Simulation summary

According to PBEsol on r²SCAN geometries, glide on (001) with slip vector 1/2[110] in Pt in Fm-3m (remark: not checked against measurements) has an unstable stacking energy, atoms relaxed only perpendicular to the fault plane of 632 mJ/m².